Calculated properties

At the DFT (r2SCAN) level, the (21-31) surface of YMgZn (space group P-62m) shows a specific surface energy of 1.22 J m⁻².

At the DFT (r2SCAN) level, orthorhombic GdMg2Ir (space group Cmcm) shows a calculated energy band gap of 0.00 eV.